DFT results

* tungsten silicide (I4/mmm), cleavage along the (001) plane, C11b type: DFT-r2SCAN (remark: this method missed its lab check; leaves out plastic flow and lattice trapping) ideally brittle (Griffith) mode I toughness, minimised over crack front orientation 1.70 MPa m^0.5, highest mode-I Griffith critical stress intensity KG among all crack-front directions 1.71 MPa m^0.5
* beryllium (P6_3/mmc), cleavage along the (0001) plane: DFT-r2SCAN (remark: this method missed its lab check; leaves out plastic flow and lattice trapping) Griffith critical stress intensity factor K_Ic 1.17 MPa m^0.5
* hafnium(IV) oxide (P2_1/c), cleavage along the (-111) plane, baddeleyite polymorph, lattice parameters ordered a < b < c, monoclinic angle 100°: DFT-r2SCAN (remark: this method missed its lab check; leaves out plastic flow and lattice trapping) ideally brittle (Griffith) mode I toughness, minimised over crack front orientation 0.83 MPa m^0.5, highest mode-I Griffith critical stress intensity KG among all crack-front directions 0.88 MPa m^0.5
* aluminum(III) oxide (R-3c), cleavage along the (10-11) plane, corundum structure: DFT-r2SCAN (remark: this method missed its lab check; leaves out plastic flow and lattice trapping) Griffith critical stress intensity factor K_Ic 1.48 MPa m^0.5
* hafnium disilicide (Cmcm), cleavage along the (010) plane, C49 structure, axes c < a < b: DFT-r2SCAN (remark: this method missed its lab check; leaves out plastic flow and lattice trapping) ideally brittle (Griffith) mode I toughness, minimised over crack front orientation 0.84 MPa m^0.5, highest mode-I Griffith critical stress intensity KG among all crack-front directions 0.85 MPa m^0.5
* iron monoaluminide (Pm-3m), cleavage along the (100) plane: DFT-r2SCAN (remark: this method missed its lab check; a lower, probably false magnetic state was set aside; leaves out plastic flow and lattice trapping) ideally brittle (Griffith) mode I toughness, minimised over crack front orientation 1.20 MPa m^0.5, highest mode-I Griffith critical stress intensity KG among all crack-front directions 1.24 MPa m^0.5
* boron nitride (F-43m), cleavage along the (110) plane: DFT-r2SCAN (remark: this method missed its lab check; leaves out plastic flow and lattice trapping) ideally brittle (Griffith) mode I toughness, minimised over crack front orientation 2.25 MPa m^0.5, highest mode-I Griffith critical stress intensity KG among all crack-front directions 2.37 MPa m^0.5
* aluminium (Fm-3m), cleavage along the (100) plane: DFT-r2SCAN (remark: this method missed its lab check; leaves out plastic flow and lattice trapping) ideally brittle (Griffith) mode I toughness, minimised over crack front orientation 0.51 MPa m^0.5, highest mode-I Griffith critical stress intensity KG among all crack-front directions 0.52 MPa m^0.5
* titanium disilicide (Fddd), cleavage along the (101) plane, C54-type structure, setting with b < a < c: DFT-r2SCAN (remark: this method missed its lab check; leaves out plastic flow and lattice trapping) ideally brittle (Griffith) mode I toughness, minimised over crack front orientation 1.05 MPa m^0.5, highest mode-I Griffith critical stress intensity KG among all crack-front directions 1.08 MPa m^0.5
* gallium sesquioxide (C2/m), cleavage along the (100) plane, monoclinic β-gallia structure, cell with a > c > b and β = 104°: DFT-r2SCAN (remark: this method missed its lab check; leaves out plastic flow and lattice trapping) ideally brittle (Griffith) mode I toughness, minimised over crack front orientation 0.53 MPa m^0.5, highest mode-I Griffith critical stress intensity KG among all crack-front directions 0.56 MPa m^0.5
* carborundum (F-43m), cleavage along the (111) plane: DFT-r2SCAN (remark: this method missed its lab check; may depend on the slab's thickness; leaves out plastic flow and lattice trapping) ideally brittle (Griffith) mode I toughness, minimised over crack front orientation 1.86 MPa m^0.5, highest mode-I Griffith critical stress intensity KG among all crack-front directions 1.87 MPa m^0.5
* magnesium difluoride (P4_2/mnm), cleavage along the (100) plane, rutile-type: DFT-r2SCAN (remark: this method missed its lab check; leaves out plastic flow and lattice trapping) ideally brittle (Griffith) mode I toughness, minimised over crack front orientation 0.493 MPa m^0.5, highest mode-I Griffith critical stress intensity KG among all crack-front directions 0.505 MPa m^0.5
* MoSi2 (I4/mmm), cleavage on the (100) plane, C11b structure: DFT-r2SCAN (remark: this method missed its lab check; leaves out plastic flow and lattice trapping) ideally brittle (Griffith) mode I toughness, minimised over crack front orientation 1.51 MPa m^0.5, highest mode-I Griffith critical stress intensity KG among all crack-front directions 1.54 MPa m^0.5
* ruthenium monosilicide (Pm-3m), cleavage along the (110) plane: DFT-r2SCAN (remark: this method missed its lab check; leaves out plastic flow and lattice trapping) ideally brittle (Griffith) mode I toughness, minimised over crack front orientation 1.01 MPa m^0.5, highest mode-I Griffith critical stress intensity KG among all crack-front directions 1.08 MPa m^0.5
* GaSb (F-43m), cleavage on the (110) plane: DFT-r2SCAN (remark: this method missed its lab check; leaves out plastic flow and lattice trapping) ideally brittle (Griffith) mode I toughness, minimised over crack front orientation 0.307 MPa m^0.5, highest mode-I Griffith critical stress intensity KG among all crack-front directions 0.329 MPa m^0.5
* metallic silver (Fm-3m), cleavage along the (110) plane: DFT-r2SCAN (remark: this method missed its lab check; leaves out plastic flow and lattice trapping) ideally brittle (Griffith) mode I toughness, minimised over crack front orientation 0.408 MPa m^0.5, highest mode-I Griffith critical stress intensity KG among all crack-front directions 0.456 MPa m^0.5
* zirconium(IV) carbide (Fm-3m), cleavage along the (110) plane: DFT-r2SCAN (remark: this method missed its lab check; leaves out plastic flow and lattice trapping) ideally brittle (Griffith) mode I toughness, minimised over crack front orientation 1.48 MPa m^0.5, highest mode-I Griffith critical stress intensity KG among all crack-front directions 1.49 MPa m^0.5
* HfN (Fm-3m), cleavage on the (110) plane: DFT-r2SCAN (remark: this method missed its lab check; r2SCAN probably overstates the clean faces' magnetism; leaves out plastic flow and lattice trapping) ideally brittle (Griffith) mode I toughness, minimised over crack front orientation 1.42 MPa m^0.5, highest mode-I Griffith critical stress intensity KG among all crack-front directions 1.51 MPa m^0.5